Calculated properties

[r²SCAN+U] V3MoO6 (R3): piezoelectric charge coefficient d33 along the direction of its maximum = 1.6 pC/N, e33,max = 0.52 C m⁻², highest e31,f of a substrate-clamped film = 0.12 C m⁻², hydrostatic piezoelectric strain constant = 1.89 pC/N, minimum principal piezoelectric strain coefficient for a field along the polar axis = -1.2 pC/N, largest shear piezoelectric strain constant = 2.6 pC/N
[r²SCAN+rVV10, averaged at 300 K] orthorhombic Hf(SO4)2 (Pnma): average hole effective mass = 7.00 mₑ
[Boltzmann equation in r²SCAN] tetragonal Zn2SnGeP4 (I-4): wave-like tunneling fraction of the lattice thermal conductivity at 300 K from the Boltzmann transport equation with r2SCAN = 0.24 %, κph anisotropy ratio (max/min, 300 K, r2SCAN-BTE) = 1.02, minimum principal component of κph(300 K) from the BTE at the r²SCAN level = 31.99 W/(m·K), mean fractional phonon linewidth at T = 300 K from r²SCAN Boltzmann transport calculations = 0.63 %, average κL at 300 K (BTE, r2SCAN) = 32.48 W/(m·K)
[DFT (r2SCAN)] triclinic Na4PbO4(101) surface (P-1): surface energy = 0.5 J m-2
[DFT (r2SCAN)] triclinic Ca5Ge3O11(011) surface (P-1): surface energy = 0.8 J m-2
[G0W0 from r²SCAN] wolframite InTaO4 (P2/c): calculated smallest vertical QP gap minus fundamental QP gap (G₀W₀ without e–h interaction) = 0.21 eV
[r²SCAN+DMFT at 600 K with a fixed double counting and with a U on the anions] monoclinic CoCr2Se4 (C2/m), double counting: fixed, bands: r2scan, kelvin: 600, wavelength: 5000 (remark: as a metal, which may be false): Eg from paramagnetic DMFT optics = 0.0 eV, reflectance at a wavelength of 5000 nm from dynamical mean-field theory = 72 %, DMFT absorption coefficient at 5000 nm = 15.8 per μm, optical spectral weight ratio SW_DMFT/SW_band (0.5 eV cutoff) = 52 %, DMFT solar absorptance of a flat metal surface = 59 %, daylight transmittance of a 10 nm film of the metal from dynamical mean-field theory = 38 %
[DFT (r2SCAN)] orthorhombic Ti2TaSn (Cmcm): second-highest principal plasma energy divided by the highest = 0.86, fraction of incident solar radiation absorbed by a flat surface = 45 %, T_vis (daylight, 10 nm thick film) = 24 %, LSPR quality factor −ε′/ε″ (λ = 633 nm) = 0.00, reflectance (633 nm) = 52 %, reflectivity difference ΔR between polarisations at λ = 633 nm = 3 points